{"compound": "Cs2SiH6", "space_group": "Fm-3m, #225", "system": "-2% uniaxial strain along [001]", "method": "GAM", "energy relative to the unstrained structure [meV/atom]": 0.587, "uniaxial tensile stress (negative in compression) [GPa]": -0.427}
{"compound": "VWCN", "space_group": "P3m1, #156", "system": "-0.8% uniaxial strain along [1-100]", "method": "MACE-MPA-0 (machine-learned potential)", "energy relative to the unstrained structure [meV/atom]": 0.570, "uniaxial tensile stress (negative in compression) [GPa]": -2.378}